Q: What does r2SCAN give for NiHf4C2 (space group Cmcm)?
A: The ρλ product along the least favorable axis is 64.2 ×10⁻¹⁶ Ω m².

Q: What does r2SCAN give for Cu2Pd7Sr3 (space group R-3m)?
A: The bulk elastic modulus is 100 GPa.

Q: What does r2SCAN give for Rh2Sb (space group Pnma)?
A: The heat of formation is -0.37 eV/atom.

Task: estimate the r2SCAN result for Ru2Sm5 (space group C2/c).
Answer: single-crystal elastic constant C44 32.8 GPa, single-crystal elastic constant C55 26.1 GPa, single-crystal elastic constant C66 15.8 GPa, single-crystal elastic constant C15 0.8 GPa, single-crystal elastic constant C25 -4.5 GPa and single-crystal elastic constant C35 0.4 GPa

Task: estimate the r2SCAN result for Al4Ni2YLa (space group Amm2).
Answer: Ni–Al nearest-neighbor distance 2.43 Å, Y–Ni nearest-neighbor distance 2.92 Å and La–Ni nearest-neighbor distance 2.95 Å

Task: estimate the r2SCAN result for MoZr6Te2 (space group P-62m).
Answer: saturation magnetisation μ_0M_s 0.070 T and spin polarization at the Fermi level 44 %

Q: What does r2SCAN give for BiSc2As (space group P63/mmc)?
A: The Bi quadrupolar coupling magnitude is 114 MHz, the highest nuclear quadrupole resonance frequency of bismuth is 19.0 MHz, the zz component of the As electric-field-gradient tensor in its principal axis system is 0.34 ×10²¹ V/m², the As quadrupolar asymmetry parameter η_Q is 0.00, the As quadrupolar coupling magnitude is 2.53 MHz and the highest nuclear quadrupole resonance frequency of arsenic is 1.26 MHz.

Task: estimate the r2SCAN result for CoMnYGe2 (space group I-4m2).
Answer: maximum local spin magnetic moment μ_spin within a sphere 3.34 μ_B

Task: estimate the r2SCAN result for AgLi2P4O12 (space group P-1).
Answer: hole effective mass along a direction 19° from [101] 22 m0

Q: What does r2SCAN+U give for NpUO4 (space group R-3m)?
A: The effective mass of electrons is 4.00 m0.

Task: estimate the r2SCAN result for AgZnSn (space group C2/m).
Answer: Bader volume averaged over Ag sites 19.7 Å³, Bader volume averaged over Zn sites 15.2 Å³ and Bader volume averaged over Sn sites 25.4 Å³

Q: What does r2SCAN+rVV10 shifted to the HSE06 gap give for C13H11N3O2Os (space group P-1)?
A: The direct-transition absorption onset at α = 1 × 10⁴ cm⁻¹ is 3.11 eV, the computed energy difference ΔE (absorption onset minus band gap) is 0.07 eV, the direct-transition absorption onset at α = 10 × 10⁴ cm⁻¹ is 3.13 eV, the coefficient of direct absorption for 589 nm light is 0.00 per μm and the theoretical maximum power conversion efficiency of a 0.5 μm thick solar cell from direct absorption is 3.3 %.

Task: estimate the r2SCAN+rVV10 shifted to the HSE06 gap result for SnInTbCl6 (space group P312).
Answer: long-wavelength refractive index 1.95, optical dielectric constant 3.80, n at 589 nm 2.02, zero-frequency electronic birefringence Δn(0) 0.052, refractive-index anisotropy at 589 nm 0.058 and Abbe number 17

Q: What does r2SCAN give for LaTaO4 (space group P2/c)?
A: The rigidity modulus is 63.0 GPa, the Young's modulus (Y) is 165 GPa, the Poisson ratio is 0.31, the theoretical density is 7.69 g cm⁻³, the bulk modulus of elasticity is 142 GPa and the universal anisotropy factor A_U is 0.36.

Q: What does r2SCAN give for PtIrNb14 (space group Cmmm)?
A: The Nb–Ir nearest-neighbor distance is 2.76 Å, the distance between nearest niobium atoms is 2.77 Å and the Nb–Pt nearest-neighbor distance is 2.79 Å.

Q: What does r2SCAN give for ordered RuSb0.5As1.5 (space group Pm)?
A: The m_e* at 15° from the (100) plane normal is 0.48 m0, the conduction-band effective mass along b is 0.68 m0 and the electron effective mass m_e* at 15° from c is 2.4 m0.